bare copper(111), reaction C4H3S* + H2O → thiophene + OH* at a full inhibitor layer of thiophene (bound by thiophene → C4H3S* + ½ H2; 4.7 per nm²), 1.48 nm² cell
functional: rev-vdW-DF2//r2SCAN+rVV10
remark: r2SCAN+rVV10 missed its lab check on layers' densities and losses; a higher saddle may lie on the way; the reference surface relaxed to a lower form; the surface rearranged as it relaxed
transition-state level, with the zero of energy at the separated reactants: 0.71 eV

amorphous HfO2 with 6.7 OH per nm², HfCl4 adsorbed on a full inhibitor layer of imidazole (bound by imidazole + OH* → C3H3N2* + H2O; 3.3 per nm²), 1.19 nm² cell
functional: transition-state theory on ωB97M-V//r2SCAN+rVV10
remark: not checked against measurements; one patch of a glass that a learned potential made; with estimated vibrations
activation energy for molecular desorption from the Arrhenius equation at 250 °C: 2.33 eV
base-10 logarithm of the rate constant for desorption of the intact molecule in s⁻¹ at 150 °C: -9.2
base-10 logarithm of the rate constant for desorption of the intact molecule in s⁻¹ at 250 °C: -3.9
base-10 logarithm of the rate constant for desorption of the intact molecule in s⁻¹ at 350 °C: -0.3